Hf3Zr2S5Te5 (space group P3m1, #156) by PBE+D3(BJ) (remark: doubtful) -> near-Fermi-level density of states (DOS, window half-width ≈ 0.4 eV) 0.262 states/eV per atom
TaNbN2 (space group P-6m2, #187) by r2SCAN meta-GGA -> average volume per atom 10.8 Å³/atom